1. 4H-carborundum, Pb substitutional on C, 4H phase, neutral defect on the C h site: r2SCAN + T-matrix (remark: not checked against measurements) lowest resonance frequency of phonon scattering from scattering phase shifts, sharp and broad resonances alike 3.1 THz
2. C [Fd-3m], interstitial N, charge +1: HSE06 (partly with r2SCAN force constants) + T-matrix (remark: not checked against measurements; from a small supercell, whose images affect the defect strongly) lowest resonance frequency of phonon scattering from scattering phase shifts, sharp and broad resonances alike 8.6 THz
3. hexagonal gallium mononitride, nitrogen monovacancy (V_N), in the q = +1 charge state: PBEsol (partly with r2SCAN force constants) + T-matrix (remark: not checked against measurements; the defect's scattering is probably a little low; a charged defect's resonance can depend on the cell's size; a lower structure may have been missed; this charge state may not be the stable one) lowest resonance frequency of phonon scattering from scattering phase shifts, sharp and broad resonances alike 2.5 THz
4. wurtzite aluminium nitride, W substitutional on Al, +1 charge state with 2 unpaired e⁻: PBEsol (partly with r2SCAN force constants) + T-matrix (remark: not checked against measurements; the defect's scattering is probably a little low; a charged defect's resonance can depend on the cell's size; leaves out scattering by the defect's spin or reorientation) lowest resonance frequency of phonon scattering from scattering phase shifts, sharp and broad resonances alike 2.5 THz
5. diamond cubic Si [Fd-3m], interstitial W, neutral: r2SCAN + T-matrix (remark: not checked against measurements) lowest resonance frequency of phonon scattering from scattering phase shifts, sharp and broad resonances alike 5.5 THz
6. zinc-blende Ge₀.₅Si₀.₅, Co substitutional on Si, ordered structure, neutral charge state with 1 unpaired electron: PBEsol (partly with r2SCAN force constants) + T-matrix (remark: not checked against measurements; leaves out scattering by the defect's spin or reorientation; rough, as its electronic state depends on the k-points; the real, disordered material conducts heat much less well) lowest resonance frequency of phonon scattering from scattering phase shifts, sharp and broad resonances alike 1.7 THz
7. wurtzite beryllium monoxide [P6₃mc], H substitutional on O, in the q = +1 charge state: r2SCAN + T-matrix (remark: not checked against measurements; the defect's scattering is probably a little low; a charged defect's resonance can depend on the cell's size) lowest resonance frequency of phonon scattering from scattering phase shifts, sharp and broad resonances alike 6.3 THz
8. alpha-aluminum(III) oxide, interstitial Cu atom, +2 charge state with 1 unpaired e⁻: PBEsol (partly with r2SCAN force constants) + T-matrix (remark: not checked against measurements; the defect's scattering is probably a little low; a charged defect's resonance can depend on the cell's size; leaves out scattering by the defect's spin or reorientation; sensitive to a small gap between the defect's levels) lowest resonance frequency of phonon scattering from scattering phase shifts, sharp and broad resonances alike 4.4 THz